| formula | case | functional | remark | result |
|---|---|---|---|---|
| bond scission in (CH3)2NNH2* to give N(CH3)2* and NH2* on Mo(110) with a pre-existing NH adlayer of density 10.7 nm⁻² | simulation cell of 1.12 nm² in the surface plane | r²SCAN+rVV10//rev-vdW-DF2 | the same calculation in rev-vdW-DF2 missed its lab check on clean surfaces' barriers; further bonds break past the saddle | ETS − EIS, with the adsorbed reactant as initial state 0.74 eV |
| the reaction HCOOH* → COOH* + H* on Ir(111) precovered with 2.5 Me-amd per nm² | 1.61 nm² cell, Me-amd: N,N'-dimethylacetamidinate | r²SCAN+rVV10//rev-vdW-DF2 | the same calculation in rev-vdW-DF2 missed its lab check on clean surfaces' barriers | ETS − EIS, with the adsorbed reactant as initial state 0.60 eV; reverse reaction barrier with respect to separately adsorbed products 1.34 eV |